formula	symmetry	case	method	remark	result
cubic Al	Fm$\bar{3}$m	In substituting for Al at the (111) coherent twin boundary	PBEsol on rescaled r2SCAN geometries (VASP)	not checked against measurements	segregation energy at the site closest to the fault plane (negative = bound) -0.051 eV
Ti_Si defect 3.1 Å beneath the Ni-terminated (100) surface of δ-Ni$_{2}$Si	-	lattice constants ordered b < a < c	RPBE on rescaled rev-vdW-DF2 geometries	the same calculation in rev-vdW-DF2 missed its lab check on pure metals	impurity segregation energy, E(this site) − E(same site type 3.5 Å deep) -0.03 eV
Al-doped Rh(110) (one substitutional dopant, site 1.2 Å below the surface)	-	-	RPBE on rescaled rev-vdW-DF2 geometries	the same calculation in rev-vdW-DF2 missed its lab check on pure metals; reference state: run without spin, though it may be magnetic	impurity segregation energy, E(this site) − E(same site type 5.2 Å deep) -0.18 eV
one B atom replacing one Al atom 2.3 Å under the Al-terminated (001) face of theta-phase CuAl$_{2}$	-	B moves off-site on relaxation	rev-vdW-DF2	this method missed its lab check on pure metals; metastable, as a structure with a displaced host atom lies lower; reference state: run without spin, though it may be magnetic	impurity segregation energy, E(this site) − E(same site type 4.7 Å deep) 0.11 eV
hexagonal SiC	P6$_{3}$mc	substitutional Ti on the Si site at the (4,4) quadruple Shockley stacking fault on the (0001) plane, 4H polytype, Zhdanov notation read towards the Si face, charge state 0	HSE06 on r2SCAN geometries (VASP)	not checked against measurements	segregation energy E$_{seg}$ from a cubic site in the bulk to the site nearest the stacking-fault plane (negative values indicate attraction) 0.088 eV; E$_{seg}$ at the lowest-energy site near the fault (referenced to the cubic site in the bulk, negative means bound) 0.008 eV
ZnO	P63mc	Hg on Zn's site at the inversion domain boundary of the type IDB* on (10-10), charge 0	DFT-r2SCAN	not checked against measurements	segregation energy at the site closest to the fault plane (negative = bound) -0.089 eV
hexagonal AlN	P6$_{3}$mc	substitutional C on the Al site at the (11$\bar{2}$0) prismatic stacking fault, fault vector 1/2[1$\bar{1}$01], defect charge q = +1	DFT-r2SCAN	not checked against measurements	segregation energy at the site closest to the fault plane (negative = bound) -0.292 eV; ΔE$_{seg}$ (most favorable site near the fault, negative = segregation favored) -0.431 eV
cubic GaAs	F$\bar{4}$3m	As-site C at the (111) ISF, charge state -1	PBEsol on rescaled r2SCAN geometries (VASP)	not checked against measurements; uncertain by about 0.005 eV from the potential step across the fault	dopant segregation energy at the site closest to the fault plane, taken from the side of the polar fault with the lower dopant energy, negative values meaning segregation is favored 0.056 eV; dopant segregation energy at the most favorable site near the fault, taken from the side of the polar fault with the lower dopant energy, negative values meaning segregation is favored 0.015 eV
Al3Sc	Pm-3m	Ti on Al's site at the coherent twin boundary on (111)	PBEsol on r2SCAN geometries	not checked against measurements	segregation energy at the site closest to the fault plane (negative = bound) -0.045 eV; ΔE$_{seg}$ (most favorable site near the fault, negative = segregation favored) -0.088 eV
hexagonal Ru	P6$_{3}$/mmc	B interstitial at the (0001) I1 stacking fault	RPBE on r2SCAN geometries	not checked against measurements	segregation energy for the most stable site in the planar fault, with negative values meaning binding -0.773 eV
Cu	Fm-3m	Y on Cu's site at the top of the slip by 1/6[11-2] on (111)	PBEsol on r2SCAN geometries	not checked against measurements	segregation energy at the site closest to the fault plane (negative = bound) -0.221 eV
cubic AlAs	F$\bar{4}$3m	V_As at the (111) ISF, charge state +1	DFT-r2SCAN	not checked against measurements	dopant segregation energy at the site closest to the fault plane, taken from the side of the polar fault with the lower dopant energy, negative values meaning segregation is favored -0.004 eV